Simulation summary

aluminum monophosphide in F-43m, no. 216, Si_P at the P core of the 30° Shockley partial dislocation, Burgers vector 1/6⟨112⟩, line along ⟨110⟩, glide plane (111), core structure: glide set, with its core atoms paired along the line, one defect per 15.5 Å of line | DFT (r2SCAN) (remark: this method missed its lab check in Si; the clean dislocation would itself be charged; includes the potential of a charged line, which depends on the cell) | binding energy to the dislocation in charge state -1 (positive = attractive): 1.15 eV
Ir monomer on monolayer WS2 | r2SCAN+rVV10 (remark: this method missed its lab check on barriers) | hopping diffusion barrier E_hop along the lowest-barrier direction: 1.061 eV
amorphous phase of InGaZnO4 (270 K/ps quench), O atom (neighbours Zn at 1.93 Å (which has 4 O), Zn at 1.94 Å (3 O), Zn at 1.98 Å (4 O), In at 2.34 Å (6 O)), defect-free, quenched sample 6, 1 eV broadening, energy scale calibrated to ZnO's measured peak | r2SCAN with a full core hole (remark: not checked against measurements; a learned potential made the glass) | O K-edge absorption cross section at the 1st of 5 peaks: 1.19 Mb | maximum cross-section σ_max of O K-edge absorption peak 2 of 5: 0.85 Mb | maximum cross-section of the 3rd of 5 peaks in the O K-edge absorption spectrum: 0.46 Mb | peak absorption cross section σ_peak at the oxygen K edge (4th peak out of 5): 0.49 Mb | peak absorption cross section σ_peak at the oxygen K edge (5th peak out of 5): 0.48 Mb
bare CoSi2(111), ending in a Si-Co-Si trilayer, ordered monolayer of the carboxylic acid C13H26O2 (R-COOH → RCOO* + ½ H2, R = dodecyl) | optB88-vdW on rev-vdW-DF2 geometries (remark: not checked against measurements; a small difference, which magnifies errors) | ΔE_rxn per additional molecule for a coverage change from 3.28 to 4.10 nm⁻² (exothermic if negative): -3.8 eV
single F-for-O substitution in an amorphous oxide with cation composition In:Ga:Zn = 1:4:1, at an O site originally bonded to Ga at 1.82 Å, Ga at 1.83 Å, Zn at 2.02 Å, Fermi level at the conduction band minimum, against ½F2 and ½O2 | DD-PBE0 (remark: a learned potential made the glass; not checked against measurements; one site in one model; it settled at another place or with other bonds; includes a lasting rearrangement of the glass) | energy required to form the defect in charge state +1: 0.01 eV
adsorbate-free Cu(111), C atom (bonded to H, 2 C and Zr; one of 5 alike) of intact adsorbed ZrCp(NMe2)3, coverage 0.67 per nm² | RPBE ΔSCF on r2SCAN+rVV10 geometries (remark: its lab check passed, but had no case like this; a charge-transfer final state, so the main line may lie higher) | C 1s BE (vs. EF, one-point calibration to experiment): 285.21 eV
the transition state for diffusion of O into the Si-terminated TaSi2(10-12) surface, the most weakly bound atom of an adsorbed layer of 9.8 O atoms/nm² (10 per cell), with the others left on the surface, between its most stable site up to 2.15 Å deep and that 2.15 to 4.3 Å deep | rev-vdW-DF2 (remark: the saddle leads to a state with a displaced host atom) | O local-mode frequency, lower of two normal to the migration path, host frozen: 363 cm-1 | O vib. freq. (fixed host, higher of 2 modes ⊥ to path): 604 cm-1
w-aluminium nitride, S(N)–O(N), charge +1, spin 1/2, about C1 symmetry, nucleus: O with 4 Al at 1.87 to 2.04 Å, part of the defect, 1.97 Å from the atom with the most spin | DD-PBE0 on HSE06 geometries (remark: this charge is never the stable one) | isotropic ¹⁷O HFCC: -184 MHz | ¹⁷O anisotropic HFCC A_aniso (A∥ = A_iso + 2A_aniso): -10.7 MHz | quadrupolar coupling constant χ of oxygen-17: 1.15 MHz | N↑ − N↓ in the atom's Voronoi cell: 0.094 electrons
O vacancy near the interface of orthorhombic HfO2(100) on amorphous Al2O3, 1.0 Å into the amorphous Al2O3 from interface 2, at a site bonded to 2 Al + 1 Hf | hybrid DFT (HSE06) (remark: one site in one model) | net spin polarization N↑ − N↓ in charge state +1: 1 μB | smallest Al-Al interatomic distance across the vacant site (charge state +1): 3.15 Å | largest Hirshfeld atomic magnetic moment, on Al, in charge state +1: 0.36 μB
ZB gallium monoarsenide, Sn(Ga)–O(As), charge 0, C3v symmetry, local vibrational mode: the only one, 2-fold degenerate | DFT (r2SCAN) | harmonic ¹⁶O → ¹⁸O isotope shift for the defect O atom: -21.1 cm-1
monoclinic ZrO2 in P21/c, Ni on Zr's site, charge 0, spin 1, about C1 symmetry, nucleus: Zr with 7 O at 2.05 to 2.28 Å, 3.87 Å from the atom with the most spin | PBEsol on HSE06 geometries (remark: a lower, rearranged state exists; not a gapped ground state in this method) | N↑ − N↓ in the atom's Voronoi cell: -0.009 electrons
H-transfer step from adsorbed CHCHCCHCH to the Rh(100) surface, CHCHCCHCH* → CHCHCCHC* + H* | optB88-vdW//rev-vdW-DF2 (remark: not checked against measurements) | reaction energy with each species adsorbed separately: 0.46 eV
amorphous In-Ga-Zn oxide (In:Ga:Zn = 2:1:3), Zn atom (neighbours O at 1.84, 1.85 and 1.96 Å; nearest metal In at 3.03 Å; 2.2 Å from the defect) at an O vacancy (charge +2; the missing O was bonded to 1 Ga and 3 Zn; nearest metals Zn at 2.2 Å, Ga at 2.2 Å, Zn at 2.2 Å, Zn at 2.6 Å and Ga at 3.2 Å) | DFT (r2SCAN) (remark: not checked against measurements; a learned potential made the glass; includes a lasting rearrangement of the glass; without the cell's charged background, about 0.2 eV higher per unit of positive charge; with the core hole its sign may differ) | initial-state Zn 1s core-level binding energy shift relative to the Zn average in the defect-free film: 0.72 eV | initial-state chemical shift of the Zn 1s XPS binding energy from the same atom's defect-free value: 1.01 eV
reaction Ni(tmeda)(C2H4)Cl* → Ni(tmeda)Cl* + C2H4* on Al-terminated NiAl(100), tmeda: tetramethylethylenediamine | RPBE//rev-vdW-DF2 (remark: a bond is so stretched that an adsorbate may be little more than its pieces; an earlier saddle may be higher; further bonds break past the saddle; the top lies below the separated reactants or products) | ETS − EIS, with the adsorbed reactant as initial state: -0.23 eV
interstitial O near the interface of Al2O3 on cation-terminated In0.5Ga0.5As(001), 0.8 Å into the In0.5Ga0.5As from interface 2, the lower cation-terminated (001) face of In0.5Ga0.5As against Al2O3, bonded to 1 As + 1 In at charge 0, bonded to 1 Ga + 2 In at charge -2, Fermi level at the VBM of In0.5Ga0.5As, against O2 molecules | DFT (r2SCAN) (remark: one site in one model; not checked against measurements) | formation energy of the 0 charge state: -1.33 eV | formation energy of the -2 charge state: -0.22 eV
bond scission in Mo(C6H6)(CO)3* to give Mo(CO)3* and C6H6* on Mo(110) with a pre-existing NH adlayer of density 9.1 nm⁻², 1.75 nm² cell | rev-vdW-DF2 (remark: this method missed its lab check on clean surfaces' barriers; counts from the reactant's rearranged layer; the top may be too high, as its layer is in a higher form than the reactant's; only an estimate, as no saddle converged) | TS energy vs. gas-phase reactant: -1.66 eV
bare Ag(111) substrate, ordered monolayer of the sulfonic acid C4H10O3S (R-SO3H → RSO3* + ½ H2, R = butyl), 3.47 molecules per nm², 1 per cell | rev-vdW-DF2 (remark: this kind of calculation missed its lab check; such tilts were far too large) | inclination of the molecular tails to the surface normal: 83 deg
α-quartz SiO2 in P3221, C on Si's site next to S on O's site, charge +1, spin 1/2, about C1 symmetry, nucleus: O with 2 Si at 1.61 Å, 2.88 Å from the atom with the most spin | DD-PBE0 on HSE06 geometries | isotropic ¹⁷O HFCC: -9.69 MHz | ¹⁷O anisotropic HFCC A_aniso (A∥ = A_iso + 2A_aniso): -4.50 MHz | quadrupolar coupling constant χ of oxygen-17: -4.96 MHz | N↑ − N↓ in the atom's Voronoi cell: 0.026 electrons
polar orthorhombic (Pca21) HfO2 with Gd on 6.25% of the cation sites and compensating vacancies on 1.56% of the O sites, clamped to the polar phase's (111) plane at +1% biaxial strain, in its own lowest orientation, one quasi-random Hf30Gd2O63 cell | DFT (PBEsol) (remark: not checked against measurements) | total energy relative to the ferroelectric orthorhombic (Pca2_1) film: 0.0 meV per formula unit
wurtzite GaN in P63mc, B on Ga's site next to In on Ga's site, charge 0, C1 symmetry, local vibrational mode: the 4th highest of 7 found about its light atoms, in a phonon gap | DFT (r2SCAN) (remark: its lab check passed, but had no case like this; the defect has a further local mode, which wasn't calculated) | harmonic vibrational frequency: 523 cm-1
amorphous indium-gallium oxide (3:1 In:Ga), O atom (of those within 4 Å) whose 1s level changes most at an O vacancy holding one H (charge +1) | r2SCAN ΔSCF (remark: not checked against measurements; a learned potential made the glass; without the cell's charged background, about 0.2 eV higher per unit of positive charge; some sites aren't minima in HSE06; some sites include a lasting rearrangement of the glass) | mean shift in O 1s core-electron binding energy (ΔCEBE) across the 7 sites whose first coordination shell is 4 In, measured from the O average in the defect-free film: 0.08 eV
Re in P63/mmc, Sc on Re's site | DFT (r2SCAN) | Sc Bader charge: 1.49 e | Sc site moment, m(Sc): 0 μB | V_rel: 4.8 Å^3 | shortest scandium-rhenium distance: 2.80 Å
Si–N bond-breaking reaction between H3PO4 and SiF3-NHSi(OH)3 (silicon nitride in the cluster approximation) under aqueous conditions, 3 further explicit waters, etchant at 1 mol/L, associative path | ωB97M-V/SMD//B3LYP-D4 (remark: this method missed its lab check) | TS4 electronic energy for the H-transfer step referenced to the reactants at infinite separation: -101.4 kJ mol⁻¹ | electronic energy of the fourth intermediate (an adduct) with respect to the isolated reactants: -103.6 kJ mol⁻¹ | electronic energy of TS5 (Si–N bond cleavage) relative to the separated reactants: -70.7 kJ mol⁻¹ | electronic energy of the product complex relative to the isolated reactants: -121.8 kJ mol⁻¹
amorphous In-Zn oxide (In:Zn = 1:2), Zn atom (bonded to 5 O; 3.86 Å from the defect) at interstitial H (charge -1; as a hydroxyl; nearest metals Zn at 2.2 Å, In at 2.5 Å, Zn at 2.5 Å, Zn at 2.6 Å and Zn at 2.7 Å) | DFT (r2SCAN) (remark: such values missed their lab check; a learned potential made the glass; it may ionize in a larger cell; metals trap two of the electrons, and in HSE06 such forms are almost never as stable as charge +1; includes a lasting rearrangement of the glass) | ⁶⁷Zn NMR quadrupolar coupling parameter C_Q: 7.7 MHz | EFG asymmetry parameter η: 0.64